Compound  Symmetry  Case  Method  Remark  Result
Ga2AlScN4  Pm, #6  +5.4% shear strain between [001] and [100]  DFT (PBEsol)  doubtful  directional harmonic mean hole mass ⟨1/m_h*⟩⁻¹ 2.224 m_0
ZnCd2S3  C2, #5  -  Stillinger-Weber (force field)  -  volume per atom 23.1 Å³ per atom
NbTaLiNaO6  R3, #146  -  SevenNet-l3i5+D3(BJ) (machine-learned potential)  -  E_f -2.57 eV/atom
Ga4FeMnO8  F-43m, #216  -3.6% uniaxial strain along [110]  DFT (PBEsol)  not the ground state  volume per atom 10.5 Å³ per atom
Co5Fe3  Pmm2, #25  -  WC  -  net spin moment 2.08 μB/atom
CdCu2SiSe4  I-4, #82  -  PET-OMAD-S (machine-learned potential)  -  volume per atom 22.0 Å³ per atom
CuSnO2  Imma  -1% biaxial strain in the (100) plane  PET-OMat-S (machine-learned potential)  -  volume per atom 18.2 Å³ per atom
Ni5Pt  Pmmm, #47  -3% uniaxial strain along [001]  DFT (PBE)  -  volume per atom 11.7 Å³ per atom